1. monoclinic lead gallium niobium oxide Pb2GaNbO6 (Cm, no. 8): HSE06 hybrid DFT calculated minimum direct band gap 3.31 eV, calculated fundamental gap including spin–orbit effects 3.30 eV
2. monoclinic titanium pyroarsenate (C2/c, no. 15): HSE06 hybrid DFT calculated minimum direct band gap 4.81 eV
3. trigonal K2LuO8RbV2 (P-3m1, no. 164): HSE06 hybrid DFT calculated minimum direct band gap 5.11 eV
4. tetragonal C4CdMgN4S4 (I-4, no. 82): r2SCAN meta-GGA calculated minimum direct band gap 3.99 eV